First-principles data

We ran DFT (PBEsol) on magnesium bismuth arsenide (Mg6Bi3As) [Cm] (remark: doubtful: the cell and its end members may not have kept one structure) and found that its ΔE_mix vs. P-3m1 Mg3Bi2 and P-3m1 Mg3As2 is 23.93 meV atom⁻¹.